DFT results

[rev-vdW-DF2+U+SOC] ScAuPd4 (F-43m, no. 216), lattice fixed to that of ErAuPd4: N(E) within ~0.2 eV of E_F = 0.644 states/eV per atom
[TPSS] TiTe2 (P6_3mc, no. 186): N(E) within ~0.2 eV of E_F = 0.496 states/eV per atom
[SCAN+rVV10] NbPtSe3Te (Cm, no. 8): N(E) within ~0.2 eV of E_F = 0.515 states/eV per atom
[DFT-PBEsol] Ni2Se3 (R-3, no. 148) (remark: doubtful): N(E) within ~0.2 eV of E_F = 0.557 states/eV per atom
[HISS] Ca3NbAu4 (P4/mmm, no. 123): N(E) within ~0.2 eV of E_F = 0.586 states/eV per atom
[AM05] hexagonal close-packed Sn: N(E) within ~0.2 eV of E_F = 0.507 states/eV per atom, structural energy difference relative to the I4/mmm form = 3.61 meV/atom
[HSE12] CoSe (I4/m, no. 87): N(E) within ~0.2 eV of E_F = 0.626 states/eV per atom
[SCAN] AlB2-type NbB2 (P6/mmm, no. 191): N(E) within ~0.2 eV of E_F = 0.336 states/eV per atom, mean Fermi speed = 8.416 10⁵ m/s
[TASK] HgCd2SnS4 (Cmmm, no. 65): N(E) within ~0.2 eV of E_F = 0.189 states/eV per atom
[DFT-PBEsol] TiRuNi3Al3 (Amm2, no. 38), -0.8% uniaxial deformation along [100]: N(E) within ~0.2 eV of E_F = 0.630 states/eV per atom, strain energy = 0.675 meV/atom, tension-positive uniaxial stress = -1.895 GPa
[DFT (r2SCAN)] Al3Te2Se2 (C2/m, no. 12): N(E) within ~0.2 eV of E_F = 0.214 states/eV per atom
[r2SCAN+D4] Mg2ZnAl (Amm2, no. 38): N(E) within ~0.2 eV of E_F = 0.352 states/eV per atom, mean Fermi speed = 9.580 10⁵ m/s
[PBEsol+SOC] NbMo (Pm-3m, no. 221): N(E) within ~0.2 eV of E_F = 0.575 states/eV per atom, mean Fermi speed = 8.427 10⁵ m/s
[DFT-PBEsol] Zr4Si2CN (P-3m1), on the lattice of Ti4Si2CN: N(E) within ~0.2 eV of E_F = 0.302 states/eV per atom, G_Hill = 157.5 GPa, aggregate Young's modulus Y (VRH) = 416.4 GPa, elastic stiffness c11 = 508.0 GPa, elastic stiffness c12 = 283.5 GPa, elastic stiffness c13 = 338.9 GPa
[DFT-PBEsol] Sr2VPtO6 (Fm-3m, no. 225) (remark: doubtful): N(E) within ~0.2 eV of E_F = 0.626 states/eV per atom
[DFT (r2SCAN)] A15 Mo3Ge (Pm-3n, no. 223), at a pressure of 3 GPa: N(E) within ~0.2 eV of E_F = 0.492 states/eV per atom